First-principles data

r2SCAN+U predicts that O6 V2 Yb1 in #12 has a shortest V–O distance of 1.70 Å and a shortest Yb–O distance of 2.25 Å.
r²SCAN predicts that Ag2 F9 Rb3 in #164 has a shortest Ag–F distance of 2.02 Å and a shortest Rb–F distance of 2.98 Å.
r²SCAN predicts that Ga1 La1 Sn1 in #156 has an interband part of Im ε(ω) at a photon energy of 3 eV of 19 and an interband part of Im ε(ω) at a photon energy of 5 eV of 8.3.
r2SCAN+rVV10 predicts that La4 P2 Sn1 in #122 has an average volume per atom of 29 Å^3/atom.
r²SCAN gives Ag4 Ca2 Mg1 Sr1 in #166 a mean Bader effective charge Q_B of Sr of 1.31 e, a mean Bader effective charge Q_B of Ca of 1.34 e, a mean Bader effective charge Q_B of Mg of 1.38 e and a mean Bader effective charge Q_B of Ag of -1.34 e.
r²SCAN gives Al2 Pd1 Rh1 Ti2 in #187 an orbital-resolved DOS at E_F for Ti 3d (eV⁻¹ per Ti atom) of 1.11, an orbital-resolved DOS at E_F for Rh 4d (eV⁻¹ per Rh atom) of 0.33, an orbital-resolved DOS at E_F for Pd 4d (eV⁻¹ per Pd atom) of 0.17 and an orbital-resolved DOS at E_F for Al 3p (eV⁻¹ per Al atom) of 0.23.
r²SCAN predicts that Co1 Ir1 Sc1 in #74 has an interband part of Im ε(ω) at a photon energy of 0.5 eV of 69, an interband part of Im ε(ω) at a photon energy of 0.75 eV of 55, an interband part of Im ε(ω) at a photon energy of 1 eV of 44, an interband part of Im ε(ω) at a photon energy of 1.25 eV of 35, an interband part of Im ε(ω) at a photon energy of 1.5 eV of 35 and an interband part of Im ε(ω) at a photon energy of 2 eV of 27.
r²SCAN gives NdPd2As2 in I4/mmm an unscreened Drude plasma energy of 4.43 eV, a lowest principal unscreened plasma frequency of 4.10 eV, a first (lowest) plasmon energy of 14.44 eV, a solar-weighted absorptance of an optically thick sample of 46 %, a luminous transmittance of a 10 nm thick film of 33 % and a hyperbolic window width of 0.00 eV.